Crystal  System  Method  Remark  Result
low-density amorphous InGaZnO4 (5.53 g/cm³)  Zn atom (bonded to 5 O; 3.82 Å from the defect) at interstitial H (charge +1; as a hydroxyl; nearest metals Zn at 2.4 Å, Ga at 2.6 Å, Ga at 2.6 Å, In at 3.1 Å and Zn at 3.2 Å)  LAK on r2SCAN geometries  such values missed their lab check; a learned potential made the glass  quadrupole coupling C_Q of ⁶⁷Zn -20.7 MHz
amorphous In-Ga-Zn oxide (In:Ga:Zn = 1:1:4)  Zn atom (bonded to 4 O; to 5 O without the defect; 2.42 Å from the defect) at an O vacancy (charge 0; the missing O was bonded to 2 In and 2 Zn; nearest metals In at 1.8 Å, In at 2.2 Å, Zn at 2.4 Å, Zn at 3.0 Å and Zn at 3.4 Å)  DFT (r2SCAN)  such values missed their lab check; a learned potential made the glass; it may ionize in a larger cell; the sign means little, as η is near 1  quadrupole coupling C_Q of ⁶⁷Zn -13.7 MHz; field-gradient asymmetry η 0.91
amorphous In-Ga-Zn oxide (In:Ga:Zn = 1:1:2)  Zn atom (bonded to 4 O; 2.65 Å from the defect) at interstitial H (charge -1; as a hydroxyl; nearest metals Zn at 2.5 Å, Zn at 2.5 Å, Zn at 2.6 Å, Ga at 2.7 Å and In at 2.8 Å)  LAK on r2SCAN geometries  such values missed their lab check; a learned potential made the glass; metals trap two of the electrons, and in HSE06 such forms are almost never as stable as charge +1; includes a lasting rearrangement of the glass; the sign means little, as η is near 1  quadrupole coupling C_Q of ⁶⁷Zn 8.6 MHz
amorphous gallium zinc oxide with an atomic Ga:Zn ratio of 1:5  Zn atom (bonded to 4 O at 1.91 to 2.02 Å) (the highest in coupling of 3 such), quenched, defect-free, sample ID 1  HSE06 on r2SCAN geometries  such values missed their lab check; a learned potential made the glass  quadrupole coupling C_Q of ⁶⁷Zn 24.2 MHz
amorphous In-Zn oxide (In:Zn = 1:1)  Zn atom (bonded to 4 O; to 5 O without the defect; 2.62 Å from the defect) at interstitial H (charge -1; as a hydroxyl; nearest metals Zn at 2.5 Å, Zn at 2.6 Å, Zn at 2.7 Å, In at 2.8 Å and Zn at 3.0 Å)  HSE06 on r2SCAN geometries  such values missed their lab check; a learned potential made the glass; it may ionize in a larger cell; metals trap two of the electrons, and in HSE06 such forms are almost never as stable as charge +1; includes a lasting rearrangement of the glass  quadrupole coupling C_Q of ⁶⁷Zn 36.0 MHz
amorphous In-Zn oxide (In:Zn = 1:5)  Zn atom (bonded to 4 O; to 5 O without the defect; 2.41 Å from the defect) at an O vacancy (charge +2; the missing O was bonded to 4 Zn; nearest metals Zn at 2.0 Å, Zn at 2.4 Å, Zn at 2.4 Å, Zn at 2.5 Å and Zn at 3.2 Å)  DFT (r2SCAN)  such values missed their lab check; a learned potential made the glass; includes a lasting rearrangement of the glass  quadrupole coupling C_Q of ⁶⁷Zn 22.5 MHz; field-gradient asymmetry η 0.59